DFT results

When PdAu$_4$Cu$_3$Sn$_4$ in #12 (+1.6% strain applied along the [010] axis) is calculated with PET-OMAD-S (machine-learned potential), the energy relative to the unstrained cell is 1.185 meV/atom and the uniaxial stress, positive in tension is 1.373 GPa.
We ran PET-OMAD-S (machine-learned potential) on Al$_2$O$_3$ in #160 ((0001) plane strained biaxially by -1%) and found that its energy relative to the unstrained cell is 3.403 meV/atom and its mean in-plane stress, positive in tension is -6.087 GPa.
We ran DFT (PBE) on Ga$_2$AlSb$_3$ in #44 (+3.6% (001) biaxial strain, out-of-plane dimension fixed) (remark: doubtful) and found that its energy relative to the unstrained cell is 22.65 meV/atom.
When SnSi$_2$ in #156 ((0001) plane strained biaxially by -2.4%) is calculated with GFN1-xTB (tight binding), the energy relative to the unstrained cell is 8.411 meV/atom and the mean in-plane stress, positive in tension is -1.725 GPa.
We ran DFT (LDA) on rutile GeO2 in P42/mnm (+2.25% shear strain between [100] and [001]) and found that its energy relative to the unstrained cell is 2.076 meV/atom and its shear stress is 3.134 GPa.
We ran PW91 on HgZnSe$_2$ in #156 (+2.4% strain applied along the [1$\bar{1}$00] axis) and found that its energy relative to the unstrained cell is 1.779 meV/atom and its uniaxial stress, positive in tension is 0.919 GPa.
We ran rigid-ion Morse (force field) on GeSiO$_4$ in #65 ((001) plane strained biaxially by +3%) and found that its energy relative to the unstrained cell is 20.48 meV/atom and its mean in-plane stress, positive in tension is 11.34 GPa.
When GaAlP2 in P3m1 (-0.75% uniaxial strain along [11-20]) is calculated with PET-OMat-S (machine-learned potential), the energy relative to the unstrained cell is 0.463 meV/atom and the uniaxial stress, positive in tension is -0.957 GPa.
When Pb$_4$Sb$_2$S$_5$Te$_2$ in #166 (-0.8% strain applied along the [1$\bar{1}$00] axis) is calculated with vdW-DF-cx, the energy relative to the unstrained cell is 0.348 meV/atom and the uniaxial stress, positive in tension is -0.508 GPa.
When MnCo$_4$Ni$_3$ in #115 (+2% axial strain along [001] at fixed cross-section) is calculated with MEAM (force field), the energy relative to the unstrained cell is 3.521 meV/atom and the uniaxial stress, positive in tension is 4.983 GPa.
We ran DFT (PBE) on Ag$_2$GaAlO$_4$ in #187 ((10$\bar{1}$0) plane strained biaxially by +1.6%) and found that its energy relative to the unstrained cell is 6.028 meV/atom and its mean in-plane stress, positive in tension is 5.135 GPa.
We ran DFT (PBEsol) on β-MnB (+4.5% (001) biaxial strain, out-of-plane dimension fixed) (remark: doubtful) and found that its energy relative to the unstrained cell is 61.16 meV/atom.